DFT results

Task: estimate the r2SCAN+SOC result for tetragonal Au3P2 (P-4m2).
Answer: density of electronic states g(E) within roughly 0.2 eV on either side of the Fermi level 0.405 states/eV per atom